First-principles data

When the (001) surface of Mg$_{4}$Pt$_{2}$Y (space group P4$_{2}$/mnm) (t$_{film}$ = 8.9 Å) is calculated with vdW-DF, the work function is 3.3 eV.
We ran r2SCAN+SOC on the (100) surface of F$_{3}$Li$_{2}$Rb (space group Immm) (t$_{film}$ = 7.7 Å) and found that its calculated smallest direct gap is 6.753 eV.
We ran optB86b-vdW on TaW6 (space group I4/mmm) (remark: doubtful: it includes the strain energy of another functional's geometry) and found that its formation energy is -0.1 eV/atom.
When the neutral Sn vacancy ($\mathrm{V_{Sn}}$) in AgSn$_{3}$Zr$_{5}$ (space group P6$_{3}$/mcm) (36-atom simulation cell, with respect to the elemental phases) is calculated with PBEsol, the formation energy is 3.3 eV.